Calculated properties

CCCC adsorbed on the Ru(10-11) surface was studied in rev-vdW-DF2, where its shortest bond from adsorbate C to surface Ru equals 1.92 Å and its longest C-C bond length within the adsorbate equals 1.39 Å.